Computed values

## nitrogen incorporated in place of oxygen in an amorphous InGaZnO4 network quenched at 270 kelvin per picosecond, O site, original bond lengths Ga–O 1.84 Å, Zn–O 1.98 and 2.15 Å, In–O 2.20 Å
r²SCAN results
remark: a learned potential made the glass; not checked against measurements, and a related check on crystals missed; one site in one model
energy change on filling the oxygen vacancy from ½N2 (charge 0 before and -1 after, Fermi level at the conduction band edge, negative if favourable): -0.07 eV
energy change on filling the oxygen vacancy from ½N2 (charge +2 before and -1 after, Fermi level at the conduction band edge, negative if favourable): -0.30 eV